DFT results

clean Cu(111) surface, band of the wag of CH2 bonded to C and S (mixed with the rock of CH3 bonded to C; one mode per cell) at the reacting site after the step EtSH → SEt* + H* (EtSH dissociates at a bond to H), 0.9 nm² cell; r2SCAN+rVV10 (remark: the product may have lower forms); band composition (share of the assigned motion): 75 %
(CH₃)₃CN(ads) layer on hex-MoSi₂(101̄1) (Si-term.), 1.78 nm² cell; rev-vdW-DF2 (remark: not checked against measurements; the surface itself rearranges; at best metastable in rev-vdW-DF2; may be far too high, as forms that rebuild the surface were set aside); E_f/adsorbate (mean) at 5.1 per nm², gas references CH₄, NH₃ and H₂: 3.29 eV
low quartz (SiO₂), Si-site Sn neighboring Si-site C, charge +1, spin 1/2, about C1 symmetry, nucleus: Si with 4 O at 1.60 to 1.67 Å, 1.67 Å from the atom with the most spin; DD-PBE0 on HSE06 geometries (remark: the isotropic part lacks core polarization); isotropic hyperfine interaction with the ²⁹Si nucleus: 40.5 MHz; ²⁹Si anisotropic hyperfine parameter b (with A∥ = a + 2b): -0.80 MHz
wurtzite AlN:Ge with 18.8% cation-site substitution and 6.25% of cation sites vacant for charge compensation, stress-free, one quasi-random Al36Ge9N48 cell, uniform polarization reversal through the layered hexagonal structure; PBEsol (remark: the same calculation in r2SCAN+rVV10 missed its lab check; real films switch at far lower fields); intrinsic Ec from the steepest slope of the path (forward): 25.3 MV/cm; intrinsic Ec from the steepest slope of the path (backward): 24.7 MV/cm
ZB InP, In-site C, charge +1; PBEsol; isotropic on-site force constant of C: 10.7 eV/Å²
gaseous ZnHF, name: fluorohydridozinc; binary-encounter-Bethe (BEB) theory on Hartree-Fock orbitals with an ωB97M-V threshold (remark: not checked against measurements); total cross section for ionization by electron impact at 15 eV: 0.201 Å²; total cross section for ionization by electron impact at 20 eV: 0.940 Å²; total cross section for ionization by electron impact at 30 eV: 2.16 Å²; total cross section for ionization by electron impact at 50 eV: 3.38 Å²; total cross section for ionization by electron impact at 70 eV: 3.85 Å²; total cross section for ionization by electron impact at 100 eV: 4.04 Å²
polar orthorhombic (Pca21) Hf₀.₅Zr₀.₅O₂ with Sc on 6.25% of the cation sites and compensating vacancies on 1.56% of the O sites, (001) film at -2% biaxial strain, one quasi-random Hf15Zr15Sc2O63 cell, uniform polarization reversal with oxygen crossing the cation planes, through Pbcm; r2SCAN+rVV10; V‡ per cation site: 32.44 Å³; calculated band gap (at the transition state): 3.7 eV
the gas-phase oxygen transfer Ru(chd)(CO)2 + N2O → RuO(chd)(CO)2 + N2, chd: 1,3-cyclohexadiene; transition-state theory with Eckart tunneling on ωB97M-V//ωB97X-D3(BJ) (remark: this method missed its lab check on rates; a lower saddle may exist); decadic logarithm of the fraction of reactive collisions in the infinite-pressure limit at 100 °C: -20.5; decadic logarithm of the fraction of reactive collisions in the infinite-pressure limit at 200 °C: -17.1; decadic logarithm of the fraction of reactive collisions in the infinite-pressure limit at 300 °C: -14.8; decadic logarithm of the fraction of reactive collisions in the infinite-pressure limit at 400 °C: -13.2
LaCl₃ (101̄0), reaction La(py)* + pyridine(g) → La(py)2* (py = pyridine) at a top La atom (originally bonded to 8 Cl), 1.96 nm² cell; RPBE//r2SCAN+rVV10 (remark: not checked against measurements; a state may be metastable); reaction energy of the ligand's uptake: 0.26 eV
germanium-doped Hf₀.₅Zr₀.₅O₂, monoclinic P21/c polymorph, 6.25% cation-site doping, clamped to the polar phase's (111) plane at +2% biaxial strain, in its own lowest orientation, one quasi-random Hf15Zr15Ge2O64 cell; r2SCAN+rVV10; O effective coordination number: 3.3; average length of bonds to O: 2.111 Å
[Sn(H₂O)₅]²⁺(aq) + F⁻(aq) ⇌ [SnF(H₂O)₃]⁺(aq) + 2 H₂O; ωB97M-V/C-PCM//B3LYP-D4 with no outer waters (remark: the same calculation in ωB97M-V/SMD missed its lab check); log10 K_assoc at T = 25 °C: 25.3
reaction of HCl with GeF(OH)₃ in water to give HF and GeCl(OH)₃, undissociated molecules at 1 mol/L in pure water, no explicit solvent; PBE0-D3(BJ)/SMD//B3LYP-D4 (remark: checked against only a few measurements; the continuum hydrates HF too weakly); free energy of reaction ΔGr (T = 25 °C): -10.8 kJ mol⁻¹
reactant complex of the gas-phase reaction Zr(N(CH3)2)4 + cyclo[OSiH2OSiH2] → Zr(OSiH2OSiH2N(CH3)2)(N(CH3)2)3, singlet; second reactant: a molecular model of a siloxane ring of two Si; surface modeled: silica; ωB97X-D3(BJ); Zr–N distance (bond broken in the reaction): 2.22 Å; Mayer bond order of the Zr–N bond broken in the reaction: 0.49; Si–O distance (bond broken in the reaction): 1.71 Å; Mayer bond order of the Si–O bond broken in the reaction: 0.98; r(Zr–O) for the bond made in the reaction: 3.53 Å; zirconium-oxygen bond order from Mayer analysis for the bond that the reaction forms: 0.03
gas-phase dissociative electron attachment e⁻ + SnH2(OMe)2 → SnH2(OMe)⁻ + OCH3; CCSD(T)//ωB97X-D3(BJ) (remark: not checked against measurements); thermochemical threshold at 0 K: 1.25 eV
Mo (space group Im3̄m), (211) surface, unreconstructed; r2SCAN+rVV10 on rescaled PBEsol geometries (remark: not checked against measurements); E_surf: 3.5 J/m2 [measured: Mo (Im-3m): mean surface energy 2.6 J/m²]
the gas-phase dissociative ionization e⁻ + InMe2(AsH3) → InMe2⁺ + AsH3 + 2 e⁻; r2SCAN-D4//ωB97X-D3(BJ) (remark: not checked against measurements); thermochemical threshold at 0 K: 6.10 eV
OH-terminated monoclinic HfO₂(1̄11) (2.3 terminal and 2.3 bridging OH nm⁻²), reaction aniline → NHPh* + H* (by N-H scission), 1.31 nm² cell; HSE06-D3(BJ)//r2SCAN+rVV10 (remark: r2SCAN+rVV10 missed its lab check on barriers; the reference surface relaxed to a lower form; the surface rearranged as it relaxed); ETS − E(separated reactants): -0.89 eV
amorphous Ga2O3, one H2 molecule, at one cell's bottleneck, in a ring of 4 Ga and 4 O atoms, centred 1.98 Å from the nearest atom of the undisturbed glass, closest contact H to O 1.89 Å; r2SCAN on r2SCAN+rVV10 geometries (remark: not checked against measurements; a learned potential made the glass; for the intact gas, which may also react with the glass); gas permeation barrier, taken as the maximum insertion energy along the easiest path through the glass with respect to the free gas: 1.60 eV
gas-phase reaction Zr(N(CH3)2)4 + cyclo[CH2SiH2CH2SiH2] → Zr(CH2SiH2CH2SiH2N(CH3)2)(N(CH3)2)3, second reactant: a molecular model of a carbosilane ring of two Si; surface modeled: a low-k organosilicate; r2SCAN-D4//ωB97X-D3(BJ) (remark: not checked against measurements; another of the model's groups binds in the highest saddle, which may lie too low); enthalpy of activation at 298 K (singlet pathway, from separated reactants): 31.3 kJ mol⁻¹
gaseous SiMe2(iPr), name: isopropyldimethylsilicon; binary-encounter-Bethe (BEB) theory on Hartree-Fock orbitals with an ωB97M-V threshold (remark: not checked against measurements); total cross section for ionization by electron impact at 8 eV: 0.230 Å²; total cross section for ionization by electron impact at 10 eV: 0.657 Å²; total cross section for ionization by electron impact at 12 eV: 1.17 Å²; total cross section for ionization by electron impact at 15 eV: 2.57 Å²; total cross section for ionization by electron impact at 20 eV: 6.60 Å²; total cross section for ionization by electron impact at 30 eV: 12.3 Å²
pair of neutral Cl and Cd atoms in vacuum, lowest electronic state found, head-on collision, by centre-of-mass energy; scalar-relativistic ωB97M-V (remark: not checked against measurements); closest-approach distance at 1 eV: 1.839 Å; closest-approach distance at 3 eV: 1.745 Å; closest-approach distance at 10 eV: 1.563 Å; closest-approach distance at 30 eV: 1.330 Å; closest-approach distance at 100 eV: 1.042 Å; closest-approach distance at 300 eV: 0.807 Å
polar orthorhombic (Pca21) Hf0.5Zr0.5O2 with Be on 3.12% of the cation sites and compensating vacancies on 1.56% of the O sites, (001) film at +2% biaxial strain, one quasi-random Zr16Hf15BeO63 cell, single domain, axis 1 the long one and 3 along the polarization as counted from fluorite; LDA (remark: not checked against measurements); elastic tensor component C11: 306 GPa; elastic tensor component C22: 366 GPa; elastic tensor component C33: 339 GPa; elastic tensor component C23: 112 GPa; elastic tensor component C13: 95 GPa; elastic tensor component C12: 104 GPa
HfZrO4 (space group Pc), La on Hf's site, polar orthorhombic phase, Hf and Zr in alternate (001) planes, charge -1, atom: Zr with 7 O at 2.02 to 2.35 Å, 3.7 Å from the defect; r2SCAN ΔSCF (remark: such values missed their lab check, which had only other elements); binding-energy shift of the Zr 3d photoemission peak from its position in the defect-free material: -0.32 eV; initial-state term of ΔEB(Zr 3d) (defective minus perfect crystal): -0.33 eV; final-state term of the Zr 3d CLS (referenced to the defect-free bulk): 0.01 eV
cleavage of the Si–N bond of the silicon nitride cluster model SiF₃-N(SiH₃)₂ by HF in aqueous solution, 3 further explicit waters, etchant at 1 mol/L, associative path; ωB97M-V/C-PCM//B3LYP-D4 (remark: this method missed its lab check; ωB97M-V's Si-N barriers are far below those from measured etch rates); largest free energy barrier at 25 °C measured from the reactants or any preceding minimum: 44.6 kJ mol⁻¹; decadic logarithm of the Eyring–Polanyi rate per bond in s⁻¹ at 25 °C with etchant at 1 mol dm⁻³: 5.0
OH-terminated a-WO₃ (4.1 OH/nm²) as a model for tungsten native oxide, reaction Ru(tmm)(CO)3 → Ru(tmm)(CO)2* + CO (Ru(tmm)(CO)3 = tricarbonyl(trimethylenemethane)ruthenium) at a full inhibitor layer of acetic acid (bound by AcOH + OH* → C2H3O2* + H2O; 3.4 per nm²), less one molecule per cell,, 1.46 nm² cell; r2SCAN+rVV10 (remark: not checked against measurements; from a constrained structure, not a true saddle; one patch of a glass that a learned potential made); ETS − E(separated reactants): 1.02 eV; energy barrier with respect to the adsorbed state: 1.80 eV; inhibitor-induced shift in transition-state energy (inhibited minus uninhibited surface, each at its best site): 0.08 eV
Si(100)-2×1:H, with a single H on every dimer atom, inhibitor layer of butanal (bound by butanal + H* → C4H9O*), 1.18 nm² cell; ωB97M-V//r2SCAN+rVV10 (remark: r2SCAN+rVV10 missed its lab check on layers' densities and losses; this layer may not form); full-layer coverage, until sites run out or further molecules gain over 0.5 eV less than the first: 6.8 molecules per nm²
an antiparallel bilayer of SnSe2 in AbC CbA stacking, at -4% biaxial strain, sites lettered from the bottom, anions in capitals; LDA (remark: not checked against measurements); E − E(AbC AcB): 85.36 meV per unit cell; interlayer distance between facing atomic planes: 3.707 Å
Si(001)-(2×1) with spectator H adatoms and a single Ge atom in the closest equivalent top-layer site without a direct bond to the reaction site, reaction SiH2Cl2(g) → SiH2Cl* + Cl* (dissociative adsorption) at the two atoms of one dimer (bare Si and bare Si), 2.36 nm² cell; RPBE//r2SCAN+rVV10 (remark: r2SCAN+rVV10 missed its lab check on barriers); activation energy with respect to the adsorbed reactant: 0.07 eV; saddle-point energy relative to the separated reactants: 0.19 eV; reverse activation barrier Ea(rev): 1.81 eV; maximum uphill energy along the reaction pathway, from any state to any later one: 0.19 eV
amorphous oxide with a metal composition of In:Ga:Zn = 2:3:1, In atom (neighbours O at 2.10, 2.11, 2.15, 2.25, 2.29 and 2.63 Å; nearest metal Ga at 3.12 Å; 4.17 Å from the defect) at an O vacancy (charge +1; the missing O was bonded to 2 In and 1 Ga; nearest metals In at 1.7 Å, Ga at 1.8 Å, In at 2.5 Å, Ga at 2.9 Å and Zn at 3.0 Å); LAK on r2SCAN geometries (remark: not checked against measurements; a learned potential made the glass; the isotropic part lacks core polarization; this form is never the stable one in HSE06); A_iso(¹¹⁵In): 71.7 MHz; principal hyperfine parameter Aii of ¹¹⁵In (smallest in magnitude): 66.9 MHz; intermediate-magnitude principal value of the ¹¹⁵In hyperfine tensor: 68.0 MHz; largest-magnitude principal value of the ¹¹⁵In hyperfine tensor: 80.2 MHz
hydroxylated α-Al₂O₃(0001) surface with 15.3 bridging OH groups per nm², surface O atom (bonded to H and 2 Al, and to Ta of the adsorbate; donating 2 H bonds to O; level with the adsorbate-free surface's top heavy atom; O-Al 1.92 to 2.00 Å, O-adsorbate Ta 2.21 Å) beside the adsorbed product of the step O-H* + TaCl5 → O-TaCl4* + HCl, coverage 0.73 per nm²; r2SCAN on r2SCAN+rVV10 geometries (remark: the product may have lower forms); Bader charge on O in the ground state: -1.46 e; Bader charge of O with the core hole (hole charge included): -0.93 e
hexafluorobutadiene adsorbed on TiN(111), with a full layer of O in the places of the next N, and H on one O in three, coverage 1.08 per nm², intact; r2SCAN+rVV10 (remark: an idealized termination; at best metastable, as a reacted form is lower in r2SCAN+rVV10); E_def,surf: 0.01 eV; adsorbate contribution to the deformation energy: 0.07 eV; interaction energy of adsorbate and substrate frozen in their adsorbed geometries: -0.79 eV; non-local van der Waals contribution to the adsorption energy: -0.44 eV
gaseous MoCl4(NEtMe)⁺, cation of: tetrachloro(ethylmethylamido)molybdenum; ωB97M-V//ωB97X-D3(BJ) (remark: the ion is at best metastable); multiplicity of the electronic ground state: 1